DFT results

half-Heusler TaRhSn(3 3 1), Ta-terminated, with Rh beneath, from the bulk band edges / hybrid DFT (HSE06) / electron affinity: 2.97 eV
zinc-blende AlAs(1 1 0), AlAs-terminated, with AlAs beneath, from the bulk band edges / DFT (r2SCAN) / electron affinity: 3.78 eV; vs measured: AlAs (F-43m): electron affinity 3.5 eV (approximate value)
ScIn(PO4)2(3 1 0) (I-4m2), O-terminated, with O, InPO (out of InPO2) and O beneath, from the bulk band edges / DFT (r2SCAN) / electron affinity: 3.58 eV
NaPb2IO6(1 0 0) (P21/c), terminated by half a plane of Na, with O beneath, from the bulk band edges / DFT (r2SCAN) / electron affinity: 1.67 eV
K2CdPb(1 1 0) (Cmcm), K-terminated, with Pb beneath, from the bulk band edges / DFT (r2SCAN) / electron affinity: 2.05 eV
anorpiment (As2S3), (0 0 1) facet, S-terminated, with As, S, As, S and S beneath, from the bulk band edges / r²SCAN+rVV10 / electron affinity: 3.67 eV
SrCrF6(1 0 0) (C2/m), F-terminated, with 2 F beneath, from the bulk band edges / r²SCAN+U / electron affinity: 7.06 eV
Sr2ZnAsP (Cmc21), (100) surface, ending in Sr2ZnAsP over Sr2ZnAsP, from the bulk band edges / hybrid DFT (HSE06) / electron affinity: 2.49 eV
C12H10Eu2O16 (P-1), (1-10) surface, ending in H over half a plane of O and H, from the bulk band edges / hybrid DFT (HSE06) / electron affinity: 5.14 eV
Ni3Sn(PO4)4(0 1 0) (Pm), terminated by 2 O, with Ni2P2O4 beneath, from the bulk band edges / DFT (r2SCAN) / electron affinity: 7.72 eV
Ca6ZrSe8(1 1 0) (Fm-3m), terminated by half a plane of Se, with half a plane of Ca, half a plane of Se and Ca2ZrSe4 beneath, from the bulk band edges / r²SCAN+rVV10 / electron affinity: 3.17 eV
Ca2MgAl2Si3O12(1 0 0) (P-1), terminated by 2 O, with MgAlO2 beneath, from the bulk band edges / DFT (r2SCAN) / electron affinity: 1.91 eV
Cu3Fe4V6O24 (P1), (01-1) surface, ending in O over half a plane of Cu2O2 and VO, from the bulk band edges / hybrid DFT (HSE06) / electron affinity: 4.64 eV
β-Cu2V2O7(0 0 1), Cu-terminated, with O beneath, from the bulk band edges / DFT (r2SCAN) / electron affinity: 5.61 eV
Sr4PtO6(11-20) (R-3c), terminated by 2 Sr, with 2 O beneath, from the bulk band edges / DFT (r2SCAN) / electron affinity: 0.64 eV
Ag4MnGe2S7(1 1 -1) (Cc), S-terminated, with Ag beneath, from the bulk band edges / hybrid DFT (HSE06) / electron affinity: 4.21 eV
Ba2Bi2O2Se3(2 0 -1) (C2/m), Se-terminated, with Bi beneath, from the bulk band edges / r²SCAN+rVV10 / electron affinity: 3.39 eV
Na2Mg2FeH8 (Pbam), (110) surface, ending in H over 2 Na, from the bulk band edges / DFT (r2SCAN) / electron affinity: 1.02 eV
ordered Mg0.5Zn0.5Se(1 0 0) (P-4m2), MgSe-terminated, with ZnSe beneath, from the bulk band edges / hybrid DFT (HSE06) / electron affinity: 3.41 eV
spinel MgGa2O4 (Fd-3m), (100) surface, ending in half a plane of Mg over 2 O, from the bulk band edges / hybrid DFT (HSE06) / electron affinity: 2.51 eV
ordered SnSe0.75S0.25(1 0 -1) (Pm), Se-terminated, with Sn beneath, from the bulk band edges / hybrid DFT (HSE06) / electron affinity: 4.82 eV
AgCuS (Pnma), (001) surface, ending in Cu over Ag, from the bulk band edges / DFT (r2SCAN) / electron affinity: 4.08 eV
Gd3CuSiS7(11-20) (P63), Gd-terminated, with GdS beneath, from the bulk band edges / hybrid DFT (HSE06) / electron affinity: 2.32 eV
Ca4AsNSe(1 0 0) (I4mm), Ca4AsNSe-terminated, with Ca4AsNSe beneath, from the bulk band edges / hybrid DFT (HSE06) / electron affinity: 1.93 eV
DyP5 (P21/m), (010) surface, ending in P over P and P, from the bulk band edges / DFT (r2SCAN) (remark: 4f levels left out) / electron affinity: 5.07 eV
ordered CdTe0.75Se0.25(0 1 0) (Pmm2), CdTe-terminated, with CdTe and CdSe beneath, from the bulk band edges / r²SCAN+rVV10 / electron affinity: 4.50 eV
BaSr3Zr4O12 (Pm), (010) surface, ending in 2 O over 2 Zr, from the bulk band edges / DFT (r2SCAN) / electron affinity: 1.67 eV
ordered Hg0.5Cd0.5Te(3 0 -1) (Cm), terminated by half a plane of HgCdTe2, with HgCdTe2 beneath, from the bulk band edges / hybrid DFT (HSE06) / electron affinity: 4.87 eV
Ge8Te7Se (R3m), (11-20) surface, ending in Ge over Ge2Te4, from the bulk band edges / hybrid DFT (HSE06) / electron affinity: 4.10 eV
SrCaSeS (R3m), (10-14) surface, ending in SrCaSeS over SrCaSeS, from the bulk band edges / r²SCAN+rVV10 / electron affinity: 2.23 eV
CaTi2O4-type MgAl2O4(1 3 0), MgO-terminated, with 2 O beneath, from the bulk band edges / hybrid DFT (HSE06) / electron affinity: -0.51 eV
MgCr2O4 (Cmcm), (001) surface, ending in MgO over O, from the bulk band edges / hybrid DFT (HSE06) / electron affinity: 2.62 eV